U2Tc3Si5 in P4/mnc, #128 by r²SCAN => atomic volume 16.5 A^3/atom
Ca4Ga3Ge in Pmm2, #25 by r²SCAN => atomic volume 25.9 A^3/atom
Sr2NiIrO6 in Fm-3m, #225 by r²SCAN+U => average QTAIM charge of Sr 1.65 e, average QTAIM charge of Ni 1.43 e, average QTAIM charge of Ir 2.26 e, average QTAIM charge of O -1.17 e
NbNi4B2 in Cmmm, #65 by r²SCAN => normalized volume derivative of the magnetic moment, (V/M)(dM/dV) 11.5, bulk modulus B 260 GPa
YbNiCu4 in F-43m, #216 by r²SCAN => partial DOS of Yb 5d states at E_F per eV and Yb atom 0.48, partial DOS of Yb 4f states at E_F per eV and Yb atom 1.18, partial DOS of Ni 3d states at E_F per eV and Ni atom 0.76, partial DOS of Cu 3d states at E_F per eV and Cu atom 0.078
Ti6NbAl5 in Cmmm, #65 by r²SCAN => ħω_p 1.94 eV, v_F,rms 1.73 ×10⁵ m/s, resistivity–mean free path product (ρλ) 24.3 ×10⁻¹⁶ Ω m², minimum plasma energy ħω_p 1.89 eV, maximum plasma frequency 2.02 eV, best-axis ρλ 22.4 ×10⁻¹⁶ Ω m²
La2Ag5Zn3 in Ibam, #72 by r²SCAN => ρλ figure of merit along the worst transport axis 24.8 ×10⁻¹⁶ Ω m²
Nb5Ir4Au in P4/mmm by r²SCAN => imaginary part of the dielectric constant due to interband transitions at 3 eV 22, imaginary part of the dielectric constant due to interband transitions at 5 eV 13
LaTa4N6 in Cmcm, #63 by r²SCAN => nitrogen 2p occupation number per atom 4.1, band center ε_2p − E_F of occupied N states -5.12 eV
NaBaZrF7 in Pnma, #62 by r²SCAN => formation enthalpy -3.96 eV per atom
MgCdSeS in R3m, #160 by r²SCAN+rVV10 => average QTAIM charge of Mg 1.67 e, average QTAIM charge of Cd 0.82 e, average QTAIM charge of Se -1.01 e, average QTAIM charge of S -1.48 e
CaZr4N5 in Immm, #71 by r²SCAN => L* (CIELAB colour) 83, CIELAB a* 1, CIE b* 73, CIELAB chroma 73
PbNi(SeO4)2 in R-3, #148 by r²SCAN+U shifted to the HSE06 gap => photon energy at which the direct absorption coefficient reaches 1 μm⁻¹ 5.45 eV, calculated absorption onset relative to the band gap 0.51 eV, photon energy at which the direct absorption coefficient reaches 10 μm⁻¹ 5.73 eV, α at 589 nm (direct transitions only) 0.00 per μm, theoretical maximum power conversion efficiency of a 0.5 μm thick solar cell from direct absorption 0.0 %
Ba2Pd6SnGe in C2/m, #12 by r²SCAN => average QTAIM charge of Ba 1.34 e, average QTAIM charge of Pd -0.52 e, average QTAIM charge of Sn 0.29 e, average QTAIM charge of Ge 0.16 e
Te2Se in P6_3/mmc, #194 by r²SCAN+rVV10 => tellurium 5s occupation number per atom 2.0, band center ε_5s − E_F of occupied Te states -11.83 eV, tellurium 5p occupation number per atom 3.8, band center ε_5p − E_F of occupied Te states -3.90 eV, selenium 4p occupation number per atom 4.4, band center ε_4p − E_F of occupied Se states -2.81 eV
β′-Mg9Si5 by r²SCAN with spin–orbit coupling => spin-orbit-induced spin splitting in the valence band 0.00 meV, linear spin-splitting coefficient for holes 0.00 eV Å, spin-orbit-induced spin splitting in the conduction band 0.00 meV, spin-splitting strength α in the conduction band 0.00 eV Å
K3Y3TcO8 in R-3m by r²SCAN shifted to the HSE06 gap => n(0) 1.83, high-frequency dielectric constant ε_∞ 3.37, index of refraction at 589 nm 1.87, double refraction at long wavelengths 0.119, birefringence at 589 nm 0.133, V-number 33
TaNbAuC in R3m by r²SCAN => C11 313 GPa, C12 147 GPa, C13 168 GPa, C33 340 GPa, C44 66.9 GPa, C14 0.3 GPa
ScFe22B6 in Fm-3m, #225 by r²SCAN => principal component of the electric field gradient at the scandium site 0.00 ×10²¹ V/m², principal component of the electric field gradient at the boron site 0.32 ×10²¹ V/m², boron electric field gradient (EFG) asymmetry parameter 0.00, magnitude of the B quadrupole coupling constant 0.317 MHz, highest-frequency B NQR line 0.158 MHz
Ti4Ir3Cu in Fmmm, #69 by r²SCAN => shear modulus μ 65.3 GPa, Young's modulus of elasticity 178 GPa, transverse contraction ratio 0.36, density 11.7 g cm⁻³, bulk modulus B 216 GPa, universal anisotropy factor A_U 1.1
MgBeSi2As4 in I-4, #82 by r²SCAN => hole effective mass in the ab plane 0.54 m0, hole mass parallel to the c-axis 0.49 m0
C8H6BrNS2 in P2_1, #4 by r²SCAN+rVV10 => carbon 2p occupation number per atom 2.7, mean energy of the filled carbon 2p states measured from the valence band edge -5.35 eV, hydrogen 1s occupation number per atom 0.6, mean energy of the filled hydrogen 1s states measured from the valence band edge -5.89 eV, nitrogen 2p occupation number per atom 3.6, mean energy of the filled nitrogen 2p states measured from the valence band edge -4.03 eV
ordered In0.5Al0.5Se in I4/mcm, #140 by r²SCAN+rVV10 => average interband contribution to Im(ε) in the 800–2500 nm range 6.3
ZrTaGe2Sb2 in P4mm, #99 by r²SCAN => volume-specific absorption cross-section σ_abs/V of a small sphere in H₂O (400–700 nm) 7.3 μm²/μm³, volume-specific absorption cross-section σ_abs/V of a small sphere in H₂O (700–1350 nm) 4.1 μm²/μm³